Calculated properties

[HSE06] m-zirconia, Ga_Zr–Nb_Zr pair, charge +1, spin 1/2, about C1 symmetry, nucleus: O with 3 Zr at 2.04 to 2.18 Å, 2.94 Å from the atom with the most spin (remark: a lower, rearranged state exists): isotropic hyperfine parameter a for ¹⁷O = -3.71 MHz, ¹⁷O anisotropic HFCC A_aniso (A∥ = A_iso + 2A_aniso) = -4.15 MHz, e²qQ/h for ¹⁷O = -0.94 MHz, η_Q = 0.49, ∫(ρ↑ − ρ↓) dV over the atom's Voronoi cell = 0.022 electrons, atomic s spin population ρ_s (PAW sphere) = 0.001 electrons